HSE06 gives Mg3La4Co2(110) (P2/m) (9.9 Å thick) (remark: doubtful: it includes the strain energy of another functional's geometry) a surface energy per unit area of 0.9 J m⁻². r2SCAN+SOC predicts that a neutral interstitial H atom in Zr5SnSb2 (C2/c) (32-atom cell, chemical potentials of the pure elements) (remark: doubtful: it includes the strain energy of another functional's geometry) has an E_form of -0.1 eV. HSE06 gives YSeF(100) (P4/nmm) (11.5 Å thick) a mean nearest-neighbour distance of 2.464 Å, a separation of the film's two opposite outermost atomic planes of 11.44 Å and a shortest interatomic distance d_min of 2.205 Å. r2SCAN predicts that TiPt2Ga(10-10) (P63/mmc) (7.3 Å thick) has a mean nearest-neighbour distance of 2.501 Å, a separation of the film's two opposite outermost atomic planes of 5.817 Å and a shortest interatomic distance d_min of 2.482 Å.